orthorhombic SrCaBN<sub>2</sub>Cl (Pnma) (element: Cl) was studied in r2SCAN, where its E<sub>f</sub>(V_Cl) at the surface equals 4.85 eV.